Simulation summary

Formula; Space group; Method; Remark; Electron effective mass [m_0]
Al4P3N; P-43m; AK13; -; 0.35
BaLi4As2; R-3m; TASK; -; 0.45
TlNa2KBrCl3; Pm; TASK; -; 0.87
RhKSe2; R-3m; PBEsol; -; 0.28
La2GeTiO6; R-3; r2SCAN; -; 0.74
Zn4CdSe4Te; Imm2; TM; -; 0.10
Cs2ZrBr3Cl3; P1; r2SCAN; doubtful; 2.26
InAuI4; I-4; SCAN+rVV10; -; 0.32
Mg2Pb2S3Se; R-3m; r2SCAN; -; 0.38
Ga2Al2BAs5; R3m; HSE06; -; 0.13
BiSb3S4Se2; Cm; r2SCAN+D3(BJ); -; 0.25
ZnMgGeSe3S; P1; WC; -; 0.17
Na2TlCl3; Immm; r2SCAN+SOC; -; 0.83
WMgO4; P21/c; PBEsol; doubtful: two programs disagree under PBEsol; 2.80
BiTaO5; C2/c; PBEsol; -; 1.40
BaSrAuP; F-43m; r2SCAN; -; 0.17